Simulation summary

| formula | space group | method | remark | largest site-resolved magnetic moment [μB] | net magnetization [T] | energy by which FM order is favored over the best competing order [meV per magnetic atom] |
|---|---|---|---|---|---|---|
| Mn2WO7 | #15 | r²SCAN+U+rVV10 | the magnetic order is undecided | 2.59 | 0.00 | -4 |
| KMn2H5 | Cmmm | r²SCAN | - | 3.56 | 0.00 | -128 |